Simulation summary

With LAK with a full core hole on r²SCAN geometries, we obtain for the mean spectrum of 8 random O atoms in non-crystalline Ga-Zn oxide of metal composition Ga:Zn = 5:1 (defect-free, quenched sample 4, 1 eV broadening, energy scale calibrated to ZnO's measured peak) (remark: such values missed their lab check; a learned potential made the glass) an onset of the O K-edge absorption (where the cross-section reaches 0.25 Mb) of 532.71 eV, a centroid of the O K-edge absorption (over 528 to 548 eV) of 538.83 eV and a peak energy of the O K-edge absorption (the only peak) of 535.1 eV.

Calculations on an interstitial Be atom in ZrB2 [P6/mmm] with PBEsol on r²SCAN geometries (remark: not checked against measurements; may not be converged with the cell's size; it pushes an atom of B off its site) yield a solution energy (against bulk Be) of 5.84 eV.